Computed values

Compound  Symmetry  Method  Real part of the dielectric function at 633 nm  Imaginary permittivity ε″ at 633 nm
NbTiGeC  P-6m2  r2SCAN meta-GGA  1.2  17
Ir6ZrY5  Cmmm  r2SCAN meta-GGA  -7.0  12
Pt2PdYGe2  P-3m1  r2SCAN meta-GGA  -2.6  12
Ga9ZrSc2  P4/mmm  r2SCAN meta-GGA  -3.3  32
AuRuNb2  P4/mmm  r2SCAN meta-GGA  -4.8  33
SnAuPd3  Cmcm  r2SCAN meta-GGA  -7.8  15
AlBC  P-6m2  r2SCAN meta-GGA  14  22
AuRhV6  Pm-3  r2SCAN meta-GGA  -9.3  38
InAg2Ca2  P4/mbm  r2SCAN meta-GGA  -8.9  11
ErNi2Al3  P6/mmm  r2SCAN meta-GGA  -0.33  12
RuCa3  Cmcm  r2SCAN+rVV10  -6.5  15
TiHfCa2P4  P2/m  r2SCAN meta-GGA  0.61  12
Ba6Ag5  Immm  r2SCAN meta-GGA  0.41  3.3
Rh2Y6Ge  Immm  r2SCAN meta-GGA  2.0  19
Y3RhAl3Sn2  P-62m  r2SCAN meta-GGA  9.9  19
Ga3IrSr4  Pmm2  r2SCAN meta-GGA  0.05  12